First-principles data

Crystal, Case, Method, Remark, "E_seg,min (from a bulk Cu interstitial site, negative if bound) [eV]"
fcc Cu Σ17(410)[001] STGB with a solute H atom, area per solute atom of 0.79 nm², r²SCAN, this method missed its lab check, -0.27